Mg3Pd4Ga2 (space group P-3m1) (+2.4% biaxial strain in the (0001) plane) was studied in optB86b-vdW, where its D(E) averaged from about 0.2 eV below to about 0.2 eV above EF equals 0.370 states/eV per atom.

TaGeBi (space group P4/nmm) was studied in SCAN, where its D(E) averaged from about 0.2 eV below to about 0.2 eV above EF equals 0.324 states/eV per atom.

PdPb2O3 (space group Immm) was studied in LAK, where its D(E) averaged from about 0.2 eV below to about 0.2 eV above EF equals 0.071 states/eV per atom.

Within MVS, Ga3Ru7 (space group C2/m) is found to have a D(E) averaged from about 0.2 eV below to about 0.2 eV above EF of 0.831 states/eV per atom.

In2B2N3As (space group P3m1) was studied in HSE06 hybrid DFT (remark: doubtful), where its D(E) averaged from about 0.2 eV below to about 0.2 eV above EF equals 0.287 states/eV per atom.

CoMn4V4 (space group I4/mmm) was studied in DFT (PBEsol), where its D(E) averaged from about 0.2 eV below to about 0.2 eV above EF equals 0.863 states/eV per atom, its electron spin polarization in an energy window around EF equals 5.55 % and its maximum local spin moment equals 1.647 Bohr magnetons.

CdNi5P (space group P4/mmm) was studied in HSE06 hybrid DFT, where its D(E) averaged from about 0.2 eV below to about 0.2 eV above EF equals 0.362 states/eV per atom.

Within DFT-LDA, Mo2Lu2C3 (space group C2/m) (+1.5% biaxial strain in the (001) plane) is found to have a D(E) averaged from about 0.2 eV below to about 0.2 eV above EF of 0.331 states/eV per atom.

Within r2SCAN meta-GGA, Cu2HgSnSTe3 (space group Cm) (+3% uniaxial strain along [010], other dimensions held) is found to have a D(E) averaged from about 0.2 eV below to about 0.2 eV above EF of 0.044 states/eV per atom, a strain energy per atom of 6.128 meV per atom and an axial stress under uniaxial loading (tensile positive) of 2.411 GPa.

Within DFT (PBEsol), PbRhSc3Y3Si (space group P-6) (remark: doubtful: the average over energy may be far from the value at the Fermi level itself, and can even change the other way) is found to have a D(E) averaged from about 0.2 eV below to about 0.2 eV above EF of 1.024 states/eV per atom.

ordered SrHf0.5Ti0.5Se3 (space group P4mm) (at 1.5 GPa) was studied in SCAN, where its D(E) averaged from about 0.2 eV below to about 0.2 eV above EF equals 0.135 states/eV per atom.

Within DFT-LDA, SnNb2 (space group I4/mmm) is found to have a D(E) averaged from about 0.2 eV below to about 0.2 eV above EF of 0.493 states/eV per atom and a Fermi-surface average of vF of 4.538 10⁵ m/s.

TaMo2S6 (space group C2/m) was studied in rVV10, where its D(E) averaged from about 0.2 eV below to about 0.2 eV above EF equals 0.214 states/eV per atom.

Within r2SCAN meta-GGA, YPd5S (space group P4/mmm) is found to have a D(E) averaged from about 0.2 eV below to about 0.2 eV above EF of 0.485 states/eV per atom.

Ru4WTi5 (space group P4/mmm) (at 8 GPa) was studied in vdW-DF3-opt1, where its D(E) averaged from about 0.2 eV below to about 0.2 eV above EF equals 0.482 states/eV per atom.

Within HSEsol, Al4NiPtRu2 (space group P4mm) is found to have a D(E) averaged from about 0.2 eV below to about 0.2 eV above EF of 0.235 states/eV per atom.

Zn3CoLa (space group Pm-3m) (at 15 GPa) was studied in DFT-LDA, where its D(E) averaged from about 0.2 eV below to about 0.2 eV above EF equals 0.760 states/eV per atom and its maximum local spin moment equals 0.000 Bohr magnetons.

Within r2SCAN meta-GGA, Pd3S (space group Cmcm) (+2% biaxial strain in the (010) plane) is found to have a D(E) averaged from about 0.2 eV below to about 0.2 eV above EF of 0.388 states/eV per atom, a strain energy per atom of 6.186 meV per atom and a direction-averaged in-plane stress σip (positive for tension) of 2.990 GPa.

Within DFT (PBEsol), BiNiZr2P (space group P6_3/mmc) is found to have a D(E) averaged from about 0.2 eV below to about 0.2 eV above EF of 0.815 states/eV per atom.

Within HSE06 hybrid DFT, B2 GaRu (-1.5% biaxial strain in the (001) plane) is found to have a D(E) averaged from about 0.2 eV below to about 0.2 eV above EF of 0.503 states/eV per atom, a Fermi-surface average of vF of 8.579 10⁵ m/s, a strain energy per atom of 5.444 meV per atom and a direction-averaged in-plane stress σip (positive for tension) of -5.261 GPa.

Within HSEsol, In3Se (space group I4/mmm) is found to have a D(E) averaged from about 0.2 eV below to about 0.2 eV above EF of 0.318 states/eV per atom and a ΔE (vs. Imm2 phase) of 91.03 meV per atom.

Within DFT (PBEsol), Zr4HfC4O (space group I4/mmm) is found to have a D(E) averaged from about 0.2 eV below to about 0.2 eV above EF of 0.190 states/eV per atom.

Within rSCAN, CdP2 (space group R3m) is found to have a D(E) averaged from about 0.2 eV below to about 0.2 eV above EF of 0.106 states/eV per atom.

Within SCAN, B19 MoRh (space group Pmma) (+2% biaxial strain in the (100) plane, other dimensions held) is found to have a D(E) averaged from about 0.2 eV below to about 0.2 eV above EF of 0.816 states/eV per atom and a Fermi-surface average of vF of 4.866 10⁵ m/s.

Within r2SCAN meta-GGA, Sn2CoLa6 (space group P-62m) is found to have a D(E) averaged from about 0.2 eV below to about 0.2 eV above EF of 1.265 states/eV per atom.

SnAg3Pt4 (space group I4/mmm) (+1.2% biaxial strain in the (110) plane) was studied in HSE06 hybrid DFT (remark: doubtful: the k-mesh, or the interpolation on it, may be too coarse), where its D(E) averaged from about 0.2 eV below to about 0.2 eV above EF equals 0.317 states/eV per atom.

Ga4Zn2YCa (space group Amm2) (on the lattice of CaYAu2Ga4) was studied in MS0, where its D(E) averaged from about 0.2 eV below to about 0.2 eV above EF equals 0.339 states/eV per atom.

Within DFT-LDA, AlIrLu (space group P-62m) (-3.6% biaxial strain in the (0001) plane, other dimensions held) is found to have a D(E) averaged from about 0.2 eV below to about 0.2 eV above EF of 0.665 states/eV per atom.

Within HSE12s, rock-salt HgSe (space group Fm-3m) (at 1.5 GPa) is found to have a D(E) averaged from about 0.2 eV below to about 0.2 eV above EF of 0.380 states/eV per atom and a Fermi-surface average of vF of 6.666 10⁵ m/s.

Within HSE06 hybrid DFT, ScRhSnAl4 (space group P4/mmm) (+0.5% biaxial strain in the (100) plane) is found to have a D(E) averaged from about 0.2 eV below to about 0.2 eV above EF of 0.253 states/eV per atom, a strain energy per atom of 0.600 meV per atom and a direction-averaged in-plane stress σip (positive for tension) of 1.085 GPa.

SbTeSe3 (space group P21/m) (at 6 GPa) was studied in DFT-LDA, where its D(E) averaged from about 0.2 eV below to about 0.2 eV above EF equals 0.171 states/eV per atom.

Within r2SCAN meta-GGA, Cd5Cu (space group Cmmm) (at 8 GPa) is found to have a D(E) averaged from about 0.2 eV below to about 0.2 eV above EF of 0.312 states/eV per atom.